First-principles data

Crystal & Symmetry & Functional & Remark & Energy of mixing ΔE_mix (reference states: Cd3SSe2 and Hg3SSe2, both in space group Cc) [meV atom⁻¹] \\
\hline
CdHg5S2Se4 & P1 & BLYP & doubtful: it includes the strain energy of another functional's geometry & 0.996 \\
triclinic Cd5HgS2Se4 & P1 & BLYP & doubtful: it includes the strain energy of another functional's geometry & 2.866 \\